Simulation summary

Y2IrGa3 in Cm | PBEsol | heat of formation: -0.8 eV/atom
stannite Cu2CdSiTe4 | N12 | heat of formation: -0.1 eV/atom
Hg4SSeTe2 in I-42m | r2SCAN | heat of formation: -0.2 eV/atom
TiPtZn in Cmcm | PBEsol | heat of formation: -0.7 eV/atom
W4TiC5 in P-6m2 | PBEsol | heat of formation: -0.2 eV/atom
YCuIn5 in P4/mmm | HSE06 | heat of formation: -0.3 eV/atom
Ga2S2Se in Cc | r2SCAN+SOC | heat of formation: -0.8 eV/atom
K2LuInO4 in P2/m | PBEsol | heat of formation: -2.2 eV/atom
HfPd2Si in P6_3/mmc | HSE06 (remark: doubtful: it includes the strain energy of another functional's geometry) | heat of formation: -0.9 eV/atom
BaGa2B2O7 in R32 | r2SCAN+D3(BJ) (remark: doubtful: it includes the strain energy of another functional's geometry) | heat of formation: -2.5 eV/atom
In3Al2N5 in I-4m2 | PET-OMat-S (machine-learned potential) | heat of formation: -0.5 eV/atom
Ru2N in P6_3/mmc | TM | heat of formation: 0.4 eV/atom
InGa2As2Sb in Cm | r2SCAN | heat of formation: -0.3 eV/atom
KNa2LaI6 in R3 | AM05 (remark: doubtful: it includes the strain energy of another functional's geometry) | heat of formation: -1.5 eV/atom
Ba2Br5 in Ibam | SOGGA | heat of formation: -2.0 eV/atom
AgCu3Ga2 in P3m1 | SCAN | heat of formation: 0.0 eV/atom
Ti3Sn in Cmcm | PET-OMat-S (machine-learned potential) | heat of formation: -0.3 eV/atom
In2B2P3As in P-4m2 | LDA | heat of formation: 0.1 eV/atom
Na4Br3I in I-42m | PET-OMat-S (machine-learned potential) | heat of formation: -1.6 eV/atom
SnGeBi2Te5 in R3m | r2SCAN+SOC (remark: doubtful: it includes the strain energy of another functional's geometry) | heat of formation: -0.1 eV/atom
HfAuCuIn in F-43m | HSE06 (remark: doubtful: it includes the strain energy of another functional's geometry) | heat of formation: -0.3 eV/atom
Sc3Zn4Si2 in P-62m | LDA | heat of formation: -0.6 eV/atom
Cd3Hg5S6Se2 in P3m1 | HSE06 (remark: doubtful: it includes the strain energy of another functional's geometry) | heat of formation: -0.4 eV/atom
Fe6Pt4NiPd in I4/mmm | optPBE-vdW | heat of formation: -0.1 eV/atom
ordered Cd0.8Mg0.2Te in I-4m2 | PET-OMAD-S (machine-learned potential) | heat of formation: -0.5 eV/atom
Pb2Zn2S3Te in Pm | r2SCAN+rVV10 | heat of formation: -0.7 eV/atom
Ta3Ir6Cu2Au in Immm | r2SCAN+SOC (remark: doubtful: it includes the strain energy of another functional's geometry) | heat of formation: -0.5 eV/atom
In5Zn in Cmmm | HSE06 | heat of formation: 0.0 eV/atom
MgCd2HgSe4 in P3m1 | r2SCAN | heat of formation: -0.8 eV/atom
Sc4ZrN4 in I4/m | LDA (remark: doubtful: it includes the strain energy of another functional's geometry) | heat of formation: -2.1 eV/atom
IrCu3Al2 in Cmmm | r2SCAN+rVV10 | heat of formation: -0.3 eV/atom
BaSnAs in P2_1/m | r2SCAN | heat of formation: -0.7 eV/atom